r2SCAN+rVV10 run on triclinic C26H30Cl2F2N4O2Pd in P-1, no. 2 finished: electron mass (at 20° from [101]) = 6.5 m_e, electron mass (at 7° from [10−1]) = 19 m_e, electron mass (at 5° from the normal to the ac plane) = 29 m_e
r2SCAN+rVV10 run on Ca3PBr3 in P21/m finished: electron mass (along b) = 0.34 m_e, electron mass (along a) = 0.39 m_e, electron mass (normal to the ab plane) = 18 m_e
r2SCAN+rVV10 run on KSr2SbBr8 in P2/m finished: electron mass (along [101]) = 0.35 m_e, electron mass (at 2° from [10−1]) = 3.8 m_e
r2SCAN+rVV10 run on monoclinic Tl2CaSe2O6 in C2/m, no. 12 finished: electron mass (along b) = 0.52 m_e, electron mass (at 3° from a) = 0.74 m_e, electron mass (at 3° from the normal to the ab plane) = 1.4 m_e
r2SCAN+rVV10 run on orthorhombic ordered In0.5Al0.5PSe4 in P222, no. 16 finished: electron mass (along b) = 2.1 m_e, electron mass (along a) = 3.9 m_e, electron mass (along c) = 4.4 m_e
DFT (r2SCAN) run on hexagonal BeS in P63mc, no. 186 finished: electron mass (in the ab plane) = 0.41 m_e, electron mass (along c) = 0.96 m_e
r2SCAN+U run on CsAcCoO4 in P21/m finished: electron mass (at 6° from the normal to the bc plane) = 29 m_e
r2SCAN+rVV10 run on monoclinic La2CaTe4 in P2/m, no. 10 finished: electron mass (along [101]) = 0.31 m_e, electron mass (along b) = 0.31 m_e, electron mass (along [10−1]) = 2.5 m_e
r2SCAN+U+rVV10 run on monoclinic NiNa4I6F in Cm, no. 8 finished: electron mass (at 18° from c) = 16 m_e
DFT (r2SCAN) run on tetragonal K4TeO5 in I4, no. 79 finished: electron mass (in the ab plane) = 0.61 m_e, electron mass (along c) = 0.66 m_e
DFT (r2SCAN) run on Cs2Pb(SeO3)2 in R-3m finished: electron mass (in the ab plane) = 0.41 m_e, electron mass (along c) = 0.70 m_e
r2SCAN+rVV10 run on orthorhombic ordered K0.2Na0.8I in Immm, no. 71 finished: electron mass (along a) = 0.30 m_e, electron mass (along c) = 0.30 m_e, electron mass (along b) = 0.31 m_e
DFT (r2SCAN) run on RaMg2OsH8 in P42/mmc finished: electron mass (in the ab plane) = 0.51 m_e, electron mass (along c) = 1.5 m_e
DFT (r2SCAN) run on tetragonal TaPtCuO6 in P42nm, no. 102 finished: electron mass (in the ab plane) = 7.6 m_e, electron mass (along c) = 4.3 m_e
DFT (r2SCAN) run on triclinic VLa2LiO6 in P-1, no. 2 finished: electron mass (at 19° from [110]) = 9.7 m_e, electron mass (at 19° from [1−10]) = 14 m_e
r2SCAN+rVV10 run on hexagonal PuHBr2 in P63/mmc, no. 194 finished: electron mass (in the ab plane) = 21 m_e
DFT (r2SCAN) run on tetragonal Li2KPS4 in I-42m, no. 121 finished: electron mass (in the ab plane) = 0.70 m_e, electron mass (along c) = 0.53 m_e
r2SCAN+rVV10 run on NaLiY2Te4 in P2/m finished: electron mass (at 4° from a) = 0.41 m_e, electron mass (along b) = 0.42 m_e, electron mass (at 4° from the normal to the ab plane) = 0.59 m_e
DFT (r2SCAN) run on orthorhombic PtBa2F6 in Cmce, no. 64 finished: electron mass (along c) = 11 m_e, electron mass (along b) = 11 m_e
DFT (r2SCAN) run on monoclinic TlKRb2F6 in C2/m, no. 12 finished: electron mass (along b) = 0.88 m_e, electron mass (at 17° from a) = 0.90 m_e, electron mass (at 17° from the normal to the ab plane) = 0.91 m_e
DFT (r2SCAN) run on tetragonal Bi2Ni4Hf3Sb2 in I-42m, no. 121 finished: electron mass (in the ab plane) = 0.35 m_e, electron mass (along c) = 0.93 m_e
DFT (r2SCAN) run on tetragonal HfAg2F6 in P42/mnm, no. 136 finished: electron mass (in the ab plane) = 0.61 m_e, electron mass (along c) = 0.59 m_e
r2SCAN+U run on monoclinic MoIn3O7 in P21, no. 4 finished: electron mass (at 3° from the normal to the ab plane) = 0.31 m_e, electron mass (across that direction) = 0.34 m_e
r2SCAN+U run on monoclinic Cr2Al4Zn3O12 in C2/m, no. 12 finished: electron mass (at 5° from the normal to the ab plane) = 1.3 m_e, electron mass (at 5° from a) = 2.1 m_e, electron mass (along b) = 2.8 m_e